{"formula": "TlI", "case": "2D sheet", "xc": "PBEsol", "E_vac − E_CBM [eV]": 2.73}
{"formula": "BiAlO3", "sg": "C2/m", "case": "(100) surface, 11.8 Å film", "xc": "revTPSS", "calculated band-gap energy [eV]": 2.52}
{"formula": "Pt₄SSe₃Te₄", "sg": "P3m1", "case": "neutral point defect Seᵢ, supercell of 36 atoms", "xc": "PBE+D3(BJ)", "largest atomic shift in the host crystal [Å]": 0.700}
{"formula": "HfTiO4", "sg": "C2/m", "case": "(100) surface, 5.1 Å film", "xc": "MACE-MPA-0+D3(BJ) (machine-learned potential)", "surface energy [J/m2]": 1.15}
{"formula": "TiSn₂S₆", "sg": "C2/m", "xc": "PBEsol", "calculated highest occupied to lowest unoccupied eigenvalue gap [eV]": 0.073}
{"formula": "zinc-blende SiGe", "sg": "F-43m", "case": "(110) surface, 4.0 Å film, hydrogen-capped", "xc": "PBE", "ionization potential (IP) [eV]": 5.02}
{"formula": "ordered AlSe₀.₅S₀.₅", "case": "point defect Cd(Al) (next to 1 Al and 3 S) in a sheet, 12.5% Cd substitution", "xc": "r2SCAN+D3(BJ)", "cell spin magnetic moment [μB]": 1, "largest atomic spin magnetic moment [μB]": 0.095}
{"formula": "(010)-oriented HfWO₄ surface", "sg": "Cmmm", "case": "t_film = 3.5 Å", "xc": "WC", "work function φ [eV]": 4.59}
{"formula": "CsAg2In2As3", "sg": "P-4m2", "case": "under -0.75% of biaxial strain in the (001) plane", "xc": "RPBE+D3", "calculated highest occupied to lowest unoccupied eigenvalue gap [eV]": 0.000}
{"formula": "ordered Hf₀.₇₅Zr₀.₂₅C", "sg": "Pmmm", "case": "neutral point defect V(Hf) (site 1 of 2), supercell of 32 atoms", "xc": "r2SCAN+rVV10", "density of states N(E) averaged over approximately EF ± 0.4 eV [states/eV per atom]": 0.240}
{"formula": "KO3Cl", "sg": "Pnma", "case": "(100) surface, 6.9 Å film", "xc": "PBEsol", "remark": "doubtful: it includes the strain energy of another functional's geometry", "surface energy [J/m2]": 0.08}
{"formula": "HfThSi₂O₈", "sg": "I4̄m2", "xc": "PBEsol", "formation energy [eV atom⁻¹]": -3.33}
{"formula": "MgCdZnTe₃", "sg": "P3m1", "xc": "PBE", "elastic constant C13 [GPa]": 23.20, "elastic constant C33 [GPa]": 65.06, "elastic constant C44 [GPa]": 12.80}
{"formula": "SnSiGe2", "sg": "R3m", "case": "neutral Sn vacancy, 28-atom cell", "xc": "PBE", "density of states N(E) averaged over approximately EF ± 0.4 eV [states/eV per atom]": 0.253}
{"formula": "(100)-oriented O'3-NaNiO₂ surface", "case": "t_film = 5.0 Å", "xc": "r²SCAN", "surface energy [J/m2]": 1.25}
{"formula": "Tl3AsSe2S", "sg": "Cm", "case": "(010) surface, 14.4 Å film", "xc": "PBE", "remark": "doubtful: it includes the strain energy of another functional's geometry", "surface energy [J/m2]": 0.15}
{"formula": "MgZn4O5", "sg": "Imm2", "xc": "PBEsol", "formation energy [eV atom⁻¹]": -1.71}
{"formula": "CaCd₂Sb₂", "sg": "P3̄m1", "xc": "optB86b-vdW", "remark": "doubtful: it includes the strain energy of another functional's geometry", "formation energy [eV atom⁻¹]": -0.45}
{"formula": "(100)-oriented ScGaO₃ surface", "sg": "C2/m", "case": "t_film = 12.5 Å", "xc": "PBE", "E_vac − E_CBM [eV]": 2.93}
{"formula": "(100)-oriented GeSe₂ surface", "sg": "Fdd2", "case": "t_film = 9.8 Å", "xc": "PBE", "E_vac − E_CBM [eV]": 4.27}
{"formula": "Sc2In", "sg": "P63/mmc", "case": "(10-10) surface, 4.3 Å film", "xc": "PBEsol", "mean nearest-neighbor separation [Å]": 2.915, "separation of the film's two opposite outermost atomic planes [Å]": 3.081, "closest atom–atom distance [Å]": 2.825}
{"formula": "(112̄0)-oriented GaAlNAs surface", "sg": "R3m", "case": "t_film = 5.4 Å", "xc": "PBE", "ionization potential (IP) [eV]": 5.02}
{"formula": "rock salt SnTe", "case": "neutral point defect Liᵢ, Sn-rich limit, 32-atom supercell", "xc": "PET-MAD-S 1.6 (machine-learned potential)", "formation enthalpy [eV]": -0.85}
{"formula": "Fe₃Cu", "sg": "Pm3̄m", "xc": "LDA", "V/N [A^3/atom]": 10.4}